Simulation summary

Within DFT-LDA, orthorhombic Pca2_1 HfO2 doped with Si on 6.25% of the cation sites, with uncompensated vacancies on 3.12% of the O sites (σ = 0, Hf30Si2O62 SQS (one configuration), homogeneous P reversal through P4_2/nmc) (remark: the same calculation in r2SCAN+rVV10 missed its lab check; the tetragonal structure is distorted; real films switch at far lower fields) is found to have an intrinsic coercive field from the maximum slope of the switching path, forward of 17.7 MV/cm and an ideal coercive field from the steepest point of the switching energy profile, backward of 12.4 MV/cm.
Within HSE06-D3(BJ)//r2SCAN+rVV10, the reaction Ga* + F* + Hacac(g) → Ga(acac)* + HF(g) at a top Ga atom (originally bonded to 5 F) on fivefold-coordinated site on GaF3(01-12) (2.01 nm² slab cell) (remark: not checked against measurements) is found to have a reaction energy for uptake of the ligand of -1.16 eV.
polar orthorhombic (Pca21) ZrO2 with Nb on 12.5% of the cation sites and N on 6.25% of the anion sites (σ = 0, Zr28Nb4O60N4 SQS (one configuration), homogeneous P reversal through P4_2/nmc) was studied in DFT-LDA (remark: the same calculation in r2SCAN+rVV10 missed its lab check; the tetragonal structure is distorted; real films switch at far lower fields), where its intrinsic coercive field from the maximum slope of the switching path, forward equals 10.6 MV/cm and its ideal coercive field from the steepest point of the switching energy profile, backward equals 11.5 MV/cm.
Within HISS, Cl on O's site in amorphous Ga2O3 (remark: a learned potential made the glass; not checked against measurements) is found to have a standard deviation over sites of the Fermi level at which charge states +1 and -1 have equal formation energy of 0.18 eV.
Within B3LYP-D4/C-PCM, the first transition state in the aqueous cleavage of the Si-Si bond of Si(OH)2-Si on an edge of a ten-atom cage cut from silicon and capped with H, as on a (100) face (a cluster model of silicon) by HF2⁻ (3 further explicit waters, etchant at 1 mol/L, associative path; at this point: Si-F forms and H transfer) is found to have a distance between the central Si and the leaving Si of 2.396 Å, a magnitude of the imaginary vibrational frequency of 178 1/cm, a length of the partially formed Si-F bond of 2.203 Å and an angle between the forming bond and the leaving-group bond of 173 degrees.
Be substituting for Hf (Be_Hf) in monoclinic HfO2 in P21/c (lowest-energy configuration for each charge state) was studied in r2SCAN meta-GGA (remark: not checked against measurements), where its relaxation volume ΔV_rel of the -2 charge state, Fermi energy at the valence band edge equals 5.4 Å3, its relaxation volume for q = -2, EF at the CBM equals 3.6 Å3, its dE_f/dε_∥ ((001) biaxial strain, tension positive, charge state -2, EF = E_VBM) equals -55 meV/% and its rate of change of formation energy with axial tensile strain, stress applied along [100] only, charge -2, electron chemical potential at the valence band maximum equals -119 meV/%.
Within DD-PBE0 on HSE06 geometries, the N interstitial (N_i) in cubic diamond (C) (charge 0, spin 1/2, about C2v symmetry, nucleus: C with 4 C at 1.52 to 1.55 Å, 2.47 Å from the atom with the most spin, mean of 2 alike) is found to have a carbon-13 contact hyperfine coupling of 10.6 MHz, an anisotropic ¹³C HFC A_aniso (A∥ = A_iso + 2A_aniso) of 1.13 MHz and a net spin within the atom's Voronoi cell of 0.003 electrons.
Within B2GP-PLYP-D3(BJ)//ωB97X-D3(BJ), gaseous ZrF(OH)3 (name: fluorotrihydroxozirconium) (remark: not checked against measurements) is found to have a vertical ionization energy of 11.40 eV and an adiabatic ionization energy (AIE) of 10.88 eV.